Computed values

According to DD-PBE0 on HSE06 geometries, a sulfur–scandium defect pair (S_N–Sc_Al) in wurtzite AlN (charge 0, spin 1/2, about Cs symmetry, nucleus: Al with 3 N at 1.85 to 1.87 Å and 1 S at 2.19 Å, 3.8 Å from the atom with the most spin) (remark: the isotropic part lacks core polarization) has an isotropic hyperfine parameter a for ²⁷Al of 53.2 MHz and a ²⁷Al anisotropic hyperfine constant b (A∥ = a + 2b) of 3.42 MHz.